First-principles data

crystal & symmetry & method & result \\
\hline
hexagonal Pt5Sr3Ba & P-62m & r2SCAN meta-GGA & mean atomic volume 24.8 Å³ per atom \\
triclinic OsSnNa2O6 & P-1 & r2SCAN meta-GGA & mean atomic volume 12.7 Å³ per atom \\
cubic Tc2CrW & Fm-3m & r2SCAN meta-GGA & mean atomic volume 14.4 Å³ per atom \\
trigonal TiYN2 & P3 & r2SCAN meta-GGA & ρ 5.45 g/cm^3; decomposition energy ΔE_d (compound minus competing phases) 86 meV/atom; cohesive energy of the solid 6.46 eV per atom; DOS at E_F 0.24 per eV per atom \\
hexagonal CmB2 & P6/mmm & r2SCAN meta-GGA & mean atomic volume 12.5 Å³ per atom \\
tetragonal Sn3Mn5Zr2 & I4/mmm & r2SCAN meta-GGA & mean atomic volume 19.0 Å³ per atom \\
ZrSbAs & Pnma & r²SCAN+rVV10 & mean atomic volume 22.1 Å³ per atom \\
orthorhombic TiSc3N4 & Cmmm & r2SCAN meta-GGA & ρ 4.59 g/cm^3; decomposition energy ΔE_d (compound minus competing phases) 3 meV/atom; cohesive energy of the solid 6.61 eV per atom; DOS at E_F 0.18 per eV per atom \\
tetragonal WKN2 & I-42d & r2SCAN meta-GGA & magnetic moment per atom 0.00 μB per atom \\
HfRuTaO7 & P21/c & r²SCAN+rVV10 & E_f -2.55 eV per atom \\
orthorhombic Ti3O12S2 & Cccm & r²SCAN+U+rVV10 & mean atomic volume 11.7 Å³ per atom \\
AlB3O6 & C2/c & r2SCAN meta-GGA & shear modulus 189 GPa; Young's modulus 448 GPa \\